Computed values

* Sr3ZrRuO7 (I4mm): PBEsol formation energy -2.63 eV/atom
* Ti3Hf2C2N3 (R3m): PBE formation energy -1.41 eV/atom